Simulation summary

At the r2SCAN level, a neutral V_F center in CuPtF6 (space group P-1, #2) (site 2i at 0.42 0.7 0.87, F-rich) shows a ΔEf of 3.04 eV.
At the r2SCAN with HSE06 band edges level, a Mo_Mg center in layered hexagonal MgMoN2 (in the growth that favours it most) (remark: further charges may be stable) shows a formation energy (charge +2, Fermi level at VBM) of 1.77 eV and a formation energy (charge +1, Fermi level at VBM) of 1.56 eV.
According to r2SCAN, the (110) surface of SrMg9Al2 (space group I41/amd) (ending in SrMg over 2 Mg and, on the other side, ending in 2 Mg over 2 Mg and 2 Al) has a mean surface excess energy per unit area of 0.76 J/m² and an azimuthally averaged mean surface stress (tensile > 0) of 0.8 N/m.
At the r2SCAN level, Zn on Ga's site next to a vacancy of O in InGaZnO4 (space group P2/m) (an ordered alloy) shows a (+1/-1) defect level above the top of the valence band of 1.95 eV.
At the HSE06 level, a LaCu7O12(110) slab (space group Im-3, #204) (outermost layer 2 O, subsurface Cu4O2, from the bulk band edges) shows a CBM depth below vacuum of 5.74 eV.
At the HSE06 level, Mg_Hf-Mg_Hf in m-hafnium dioxide (remark: the host may rearrange around Mg_Hf–Mg_Hf(+1); a lower state of Mg_Hf–Mg_Hf(+1) may be missing; the host may rearrange around Mg_Hf(+1)) shows a binding energy Eb (energy cost of separating the pair) for Mg_Hf× + Mg_Hf• -> (Mg_Hf-Mg_Hf)• of 0.69 eV.
At the r2SCAN level, a Ni3Sn4(100) slab (space group C2/m, #12) (outermost layer half a plane of Sn, subsurface Sn and Ni) shows an E_vac − EF of 4.55 eV.
At the HSE06 level, I vacancy in C11H10Cu2I2N2S (space group P-1) (site 2i at 0.4 0.23 0.56) shows a (+1/0) defect level above the top of the valence band of 2.19 eV and a donor ionization energy (+1/0) of 0.59 eV.
At the HSE06 on a learned potential's paths level, interstitial barium (Ba_i) diffusion in Ba2Nb2TeO10 (space group Pbca, #61) (ion charge: 2, path: the easiest) shows a migration energy ΔEm of 1.23 eV.
At the r2SCAN with HSE06 band edges level, a Si_As center in chalcopyrite magnesium silicon arsenide shows an acceptor ionization energy (0/-1) of 0.80 eV and a (0/-1) defect level below the bottom of the conduction band of 1.01 eV.
At the r2SCAN+rVV10 with HSE06 band edges level, a Si_i center in Ca2SiSe4 (space group Pnma, #62) (in the growth that favours it most) shows a defect formation energy at mid-gap of 2.56 eV.
According to r2SCAN+rVV10 with HSE06 band edges, a Se_Br center in Nb3SBr7 (space group P3m1, #156) (site 3d at 0.83 0.17 0.73) has a (+1/0) defect level above the top of the valence band of 0.11 eV, a donor ionization energy (+1/0) of 1.49 eV, an acceptor ionization energy (0/-1) of 0.97 eV and a (0/-1) defect level below the bottom of the conduction band of 0.64 eV.
According to HSE06, Ag_Zn-Zn_i in wurtzite zinc(II) oxide (space group P6_3mc, #186) has a binding energy Eb (energy cost of separating the pair) for Fermi energy at the valence band edge of 0.62 eV, a binding energy Eb (energy cost of separating the pair) for Fermi energy at mid-gap of 2.04 eV, a binding energy Eb (energy cost of separating the pair) for Fermi energy at the conduction band edge of 2.04 eV and a binding energy Eb (energy cost of separating the pair) for neutral pair from neutral constituents of 3.43 eV.
According to HSE06, an As_Ge center in LiCa7Ge3H3 (space group Pnma, #62) (site 4c at 0.39 0.25 0.42) has a (+1/0) defect level above the top of the valence band of 1.23 eV and a donor ionization energy (+1/0) of 0.01 eV.
At the r2SCAN with HSE06 band edges level, a Li_i center in kappa-aluminium oxide (in the growth that favours it most) shows a formation energy (charge +1, Fermi level at VBM) of -2.96 eV, a formation energy (charge 0, Fermi level at VBM) of 4.00 eV and a formation energy (charge -1, Fermi level at VBM) of 11.38 eV.
At the r2SCAN with HSE06 band edges level, N on O's site in BaLa2PdO5 (space group P4/mbm) (site 8k at 0.36 0.86 0.24, in the growth that favours it most) shows a defect formation energy at mid-gap of 3.07 eV.